First-principles data

crystal & system & method & remark & result \\
\hline
a-InGaZnO4 model prepared by cooling at 270 K/ps & O atom (bonded to 2 In and 1 Ga; 3.20 Å from the defect) at an O vacancy holding one H (charge +1; as H on metal; the missing O was bonded to 2 In, 1 Ga and 1 Zn; nearest metals In at 2.0 Å, Zn at 2.2 Å, In at 2.8 Å, Ga at 3.3 Å and Ga at 3.5 Å) & HSE06 on r2SCAN geometries & such values missed their lab check; a learned potential made the glass; includes a lasting rearrangement of the glass & ¹⁷O NMR quadrupolar coupling parameter C_Q 5.97 MHz \\
non-crystalline In–Ga–Zn oxide with [In]:[Ga]:[Zn] = 5:1:6 & O atom (bonded to 3 In and 1 Ga; 2.81 Å from the defect) at an O vacancy holding two H (charge 0; as two H on metals; the missing O was bonded to 1 In and 3 Zn; nearest metals Zn at 1.9 Å, Zn at 1.9 Å, In at 2.1 Å, Zn at 2.2 Å and In at 3.6 Å) & LAK on r2SCAN geometries & such values missed their lab check; a learned potential made the glass; the sign means little, as η is near 1 & ¹⁷O NMR quadrupolar coupling parameter C_Q 2.82 MHz \\
amorphous In-Zn oxide (In:Zn = 1:2) & O atom (bonded to 2 In and 2 Zn at 1.90 to 2.09 Å), defect-free, quenched sample 2 & HSE06 on r2SCAN geometries & such values missed their lab check; a learned potential made the glass & ¹⁷O NMR quadrupolar coupling parameter C_Q 2.37 MHz \\
amorphous Ga2O3 & O atom (bonded to 3 Ga; 3.30 Å from the defect) at an O vacancy holding two H (charge 0; as two H on metals; the missing O was bonded to 3 Ga; nearest metals Ga at 1.6 Å, Ga at 1.8 Å, Ga at 2.7 Å, Ga at 2.8 Å and Ga at 3.4 Å) & HSE06 on r2SCAN geometries & such values missed their lab check; a learned potential made the glass & ¹⁷O NMR quadrupolar coupling parameter C_Q 6.15 MHz \\
non-crystalline In–Ga–Zn oxide with [In]:[Ga]:[Zn] = 4:2:3 & O atom (bonded to 4 In at 2.19 to 2.29 Å), non-defective cell, melt-quench realization 1 & HSE06 on r2SCAN geometries & such values missed their lab check; a learned potential made the glass & ¹⁷O NMR quadrupolar coupling parameter C_Q 1.98 MHz \\
amorphous oxide of In and Zn in the atomic ratio 1:1 & O atom (bonded to 3 In and 1 Zn; 2.91 Å from the defect) at interstitial H (charge +1; as a hydroxyl; nearest metals In at 2.6 Å, In at 2.6 Å, In at 2.7 Å, In at 2.8 Å and In at 2.8 Å) & HSE06 on r2SCAN geometries & such values missed their lab check; a learned potential made the glass; includes a lasting rearrangement of the glass; the sign means little, as η is near 1 & ¹⁷O NMR quadrupolar coupling parameter C_Q 3.19 MHz \\
amorphous-phase In2O3 & O atom (bonded to 4 In; 3.71 Å from the defect) at an O vacancy (charge +2; the missing O was bonded to 4 In; nearest metals In at 2.2 Å, In at 2.4 Å, In at 2.4 Å, In at 2.7 Å and In at 4.0 Å) & r2SCAN meta-GGA & such values missed their lab check; a learned potential made the glass & ¹⁷O NMR quadrupolar coupling parameter C_Q -1.73 MHz; asymmetry ηQ of the quadrupole coupling tensor 0.32 \\
amorphous In-Ga-Zn oxide (In:Ga:Zn = 2:1:3) & O atom (bonded to 2 In, 1 Ga and 1 Zn; 2.77 Å from the defect) at an O vacancy holding one H (charge +1; as H on metal; the missing O was bonded to 1 In, 1 Ga and 2 Zn; nearest metals Ga at 1.8 Å, Zn at 2.0 Å, Zn at 2.4 Å, In at 2.6 Å and Zn at 3.5 Å) & LAK on r2SCAN geometries & such values missed their lab check; a learned potential made the glass & ¹⁷O NMR quadrupolar coupling parameter C_Q 2.45 MHz \\